Calculated properties

According to RPBE ΔSCF on r2SCAN+rVV10 geometries, a surface Ni atom (bonded to 4 Si, and to 2 C of the adsorbate; 0.3 Å above the adsorbate-free surface's top heavy atom) beside intact adsorbed thiophene on clean NiSi(010) surface (indexed in Pnma with b as the shortest axis) (adsorbed at an areal density of 0.89/nm²) (remark: its lab check passed, but had no case like this; the thin slab distorts; the surface is metastable, as it has a lower form) has a Ni 2p3/2 binding energy shift relative to the substrate peak of -0.48 eV.